Calculations on one He atom on free-standing monolayer h-BN with a triangular nine-atom hole (six B and three N) whose 9 rim atoms each carry one H (at the transition state for passing through) with r2SCAN+rVV10 (remark: within the noise) yield a harmonic wavenumber of the guest with the sheet held still (2nd highest mode) of 95 cm-1. With r2SCAN+rVV10, we obtain for one O atom on free-standing pristine monolayer 1H-MoS2 (where it lands) a harmonic wavenumber of the guest with the sheet held still (highest mode) of 916 cm-1, a harmonic wavenumber of the guest with the sheet held still (2nd highest mode) of 206 cm-1 and a harmonic wavenumber of the guest with the sheet held still (3rd highest mode) of 201 cm-1. Calculations on one Ar atom on free-standing monolayer h-BN with a four-atom hole (one N and its three neighbours) whose 6 rim atoms each carry one H (translocation transition state) with r2SCAN+rVV10 yield a harmonic wavenumber of the guest with the sheet held still (highest mode) of 251 cm-1 and a harmonic wavenumber of the guest with the sheet held still (2nd highest mode) of 228 cm-1. With r2SCAN+rVV10, we obtain for a single Br atom on a freestanding 1H-WS2 monolayer with one S vacancy in the top surface (translocation transition state) (remark: bonds of the sheet break open) a harmonic wavenumber of the guest with the sheet held still (highest mode) of 321 cm-1, a harmonic wavenumber of the guest with the sheet held still (2nd highest mode) of 215 cm-1 and a harmonic wavenumber of the guest with the sheet held still (3rd highest mode) of 138 cm-1. Calculations on an isolated S atom on a suspended pristine bilayer of hexagonal SiO2 (translocation transition state) with r2SCAN+rVV10 yield a harmonic wavenumber of the guest with the sheet held still (highest mode) of 211 cm-1 and a harmonic wavenumber of the guest with the sheet held still (2nd highest mode) of 206 cm-1. Calculations on one N2 molecule on free-standing monolayer h-BN with a ten-atom hole (two fused rings) whose 8 rim atoms each carry one H (permeation TS, relaxed defect asymmetric about the sheet plane, one side designated upper) with r2SCAN+rVV10 yield a harmonic wavenumber of the guest with the sheet held still (highest mode) of 2460 cm-1 and a harmonic wavenumber of the guest with the sheet held still (2nd highest mode) of 154 cm-1. With r2SCAN+rVV10, we obtain for one Br atom on free-standing monolayer h-BN with a single N vacancy (the relaxed defect's two sides differ, and one is called the upper, at the transition state for passing through) a harmonic wavenumber of the guest with the sheet held still (highest mode) of 352 cm-1, a harmonic wavenumber of the guest with the sheet held still (2nd highest mode) of 313 cm-1 and a harmonic wavenumber of the guest with the sheet held still (3rd highest mode, negative if imaginary) of -100 cm-1. With r2SCAN+rVV10, we obtain for a single N2 molecule on freestanding graphene with a pore formed by removing one six-carbon ring and substituting N for the 6 edge atoms (translocation transition state) a harmonic wavenumber of the guest with the sheet held still (highest mode) of 2498 cm-1, a harmonic wavenumber of the guest with the sheet held still (2nd highest mode) of 194 cm-1, a harmonic wavenumber of the guest with the sheet held still (3rd highest mode) of 192 cm-1, a harmonic wavenumber of the guest with the sheet held still (4th highest mode) of 166 cm-1 and a harmonic wavenumber of the guest with the sheet held still (5th highest mode) of 147 cm-1. With r2SCAN+rVV10, we obtain for an individual Ne atom on a defect-free, free-standing trigonal prismatic (1H) WS2 monolayer (translocation transition state) a harmonic wavenumber of the guest with the sheet held still (highest mode) of 494 cm-1, a harmonic wavenumber of the guest with the sheet held still (2nd highest mode) of 483 cm-1 and a real wavenumber along the path with the sheet held still of 202 cm-1. With r2SCAN+rVV10, we obtain for a single H2 molecule on a pristine freestanding hexagonal SiO2 bilayer (translocation transition state) a harmonic wavenumber of the guest with the sheet held still (highest mode) of 4482 cm-1, a harmonic wavenumber of the guest with the sheet held still (2nd highest mode) of 518 cm-1, a harmonic wavenumber of the guest with the sheet held still (3rd highest mode) of 517 cm-1 and an imaginary wavenumber along the path with the sheet held still of 295 cm-1. Calculations on one Ne atom on free-standing monolayer h-BN with a divacancy (at the transition state for passing through) with r2SCAN+rVV10 (remark: bonds of the sheet break open) yield a harmonic wavenumber of the guest with the sheet held still (highest mode) of 270 cm-1, a harmonic wavenumber of the guest with the sheet held still (2nd highest mode) of 254 cm-1 and an imaginary wavenumber along the path with the sheet held still of 114 cm-1. With r2SCAN+rVV10, we obtain for one Ne atom on free-standing graphene with a six-atom hole (one ring) (at the transition state for passing through) a harmonic wavenumber of the guest with the sheet held still (highest mode) of 124 cm-1. Calculations on an individual Cl atom on a defect-free, free-standing trigonal prismatic (1H) WS2 monolayer (at the point of landing) with r2SCAN+rVV10 yield a harmonic wavenumber of the guest with the sheet held still (highest mode) of 163 cm-1.